Calculated properties

Formula, Symmetry, Method, Result
monoclinic RbTl5Br6, "C2/m, monoclinic", r2SCAN+rVV10, effective mass of electrons at an angle of 15° to the crystallographic c axis 0.39 m_0; electron effective mass along the b axis 0.43 m_0; effective mass of electrons at an angle of 15° to the normal of the (100) plane 0.47 m_0
trigonal Cd2PbSb2, "P-3m1, trigonal", r2SCAN+rVV10, electron eff. mass (ab plane) 0.12 m_0; electron effective mass along the c axis 0.13 m_0
monoclinic C14H13NO, "Pc, monoclinic", r2SCAN+rVV10, electron effective mass along the b axis 1.3 m_0; effective mass of electrons at an angle of 6° to the crystallographic c axis 2.9 m_0; effective mass of electrons at an angle of 6° to the normal of the (100) plane 7.5 m_0
triclinic C19H14Cl2O2, "P-1, triclinic", r2SCAN+rVV10, me* (4° from [100]) 7.6 m_0; me* (12° from c*) 14 m_0
triclinic Na2AgNiBr6, "P1, triclinic", r2SCAN+U+rVV10, effective mass of electrons at an angle of 7° to the crystallographic c axis 0.71 m_0; me* (7° from [100]) 1.2 m_0; electron effective mass perpendicular to the ac plane 39 m_0
rhombohedral ScHBr2, "R3m, rhombohedral", r2SCAN+rVV10, electron eff. mass (ab plane) 2.3 m_0; electron effective mass along the c axis 1.1 m_0
monoclinic Cu2HfTeSe2, "C2/m, monoclinic", r²SCAN, electron effective mass along the b axis 0.37 m_0; effective mass of electrons at an angle of 6° to [101] 1.2 m_0; effective mass of electrons at an angle of 20° to the crystallographic c axis 4.2 m_0
tetragonal Sr2Pa2O5Se2, "I4/mmm, tetragonal", r²SCAN, electron eff. mass (ab plane) 8.4 m_0
monoclinic Cs5H2F3, "C2/m, monoclinic", r2SCAN+rVV10, electron effective mass along the b axis 0.48 m_0; me* (5° from [100]) 0.87 m_0; me* (5° from c*) 3.0 m_0
monoclinic difluorobenzene (C6H4F2), "P2_1/c, monoclinic", r2SCAN+rVV10, electron effective mass along the b axis 3.1 m_0; effective mass of electrons at an angle of 3° to [10−1] 8.7 m_0; effective mass of electrons at an angle of 21° to the normal of the (100) plane 13 m_0
V3O2F5, Immm, r2SCAN+U, electron effective mass along the b axis 0.69 m_0; me*[100] 2.8 m_0
Li2PuI6, P-31m, r2SCAN+rVV10, electron eff. mass (ab plane) 7.4 m_0; electron effective mass along the c axis 46 m_0
tetragonal CaAu2Br8, "I422, tetragonal", r2SCAN+rVV10, electron eff. mass (ab plane) 0.66 m_0; electron effective mass along the c axis 0.34 m_0
C12H20N2O2S, P21, r2SCAN+rVV10, me*[100] 1.3 m_0; electron effective mass along the b axis 24 m_0
monoclinic Li3Al2RhO6, "C2/m, monoclinic", r²SCAN, me* (9° from [100]) 1.9 m_0; electron effective mass along the b axis 4.9 m_0; me* (9° from c*) 6.2 m_0
monoclinic Tl3CeY2Te6, "C2/m, monoclinic", r2SCAN+rVV10, me*[100] 7.6 m_0; electron effective mass along the b axis 8.0 m_0